Simulation summary

polar orthorhombic HfO2 [Pca2_1], lanthanum at the hafnium position (LaHf), charge +1, spin 1, about C1 symmetry, nucleus: Hf with 7 O at 2.03 to 2.26 Å, 8.28 Å from the atom with the most spin by DD-PBE0 on HSE06 geometries (remark: a lower, rearranged state exists; the defect's images may have set the spin's place; the electron may be partly the host's own) → Voronoi atomic spin population ρ 0.007 electrons
4H-SiC, complex of fluorine at the carbon position and vanadium at the silicon position, 4H polytype, charge 0, spin 1, on the hexagonal site of Si and the quasi-cubic site of C, about Cs symmetry, nucleus: Si with 4 C at 1.85 to 1.91 Å, 3.09 Å from the atom with the most spin, mean of 2 alike by DD-PBE0 on HSE06 geometries → Voronoi atomic spin population ρ 0.014 electrons